* Pb₂FeTaO₆ (lead ferrotantalate) (I4/m, No. 87), (100) slab, 5.6 Å thick layer: r2SCAN+rVV10 (remark: not the ground state) E_vac − E_VBM 4.39 eV
* SrCaSn(110) surface (F4̄3m, No. 216), 8.2 Å thick layer: GGA-PBEsol E_vac − E_VBM 3.30 eV
* CdAlAsSe (R3m), (11-20) surface, 8.2 Å film: LAK E_vac − E_VBM 5.85 eV
* InNbO₄ (indium orthoniobate) (P2/c, No. 13), (001) slab, 5.1 Å thick layer: GGA-PBEsol E_vac − E_VBM 6.95 eV
* CdSbSe₂I(100) surface (C2/m, No. 12), 13.5 Å thick layer: MGGAC E_vac − E_VBM 5.86 eV
* BaAl₂S₄ (barium aluminum sulfide) (P4/nbm, No. 125), (100) slab, 11.5 Å thick layer: r²SCAN E_vac − E_VBM 6.41 eV
* FrAsSe₃(100) surface (P2₁, No. 4), 4.9 Å thick layer: r²SCAN E_vac − E_VBM 4.53 eV
* GaF₃ (gallium(III) fluoride), (101̄0) surface slab, roughly 7 Å in thickness, outermost F sites occupied by H: GGA-PBEsol E_vac − E_VBM 8.24 eV
* PbZnTe₂ (P3m1, No. 156), two-dimensional structure, 2 monolayers: rVV10 E_vac − E_VBM 5.34 eV
* MgCuP(110) surface (F4̄3m, No. 216), 8.2 Å thick layer: N12-SX E_vac − E_VBM 3.79 eV
* YWN₃(010) surface (Ama2, No. 40), 14.5 Å thick layer: GGA-PBEsol E_vac − E_VBM 4.81 eV
* Li₄IrO₄(110) surface (I4/m, No. 87), 10.1 Å thick layer: r²SCAN (remark: not the ground state) E_vac − E_VBM 4.49 eV
* ThCr2Si2-type BaRu₂As₂(101) surface, 3.9 Å thick layer: r²SCAN E_vac − E_VBM 4.27 eV
* Pb4SnS5 (I4/m), (100) surface, 4.6 Å film: HSE E_vac − E_VBM 4.66 eV
* WMo₂Se₃Te₃, neutral tellurium antisite on the selenium site (next to 3 Mo) in a sheet, supercell of 27 atoms: GGA-PBEsol (remark: doubtful) E_vac − E_VBM 4.90 eV
* CaAg2S2 (P-3m1), (11-20) surface, 8.3 Å film: TM E_vac − E_VBM 4.68 eV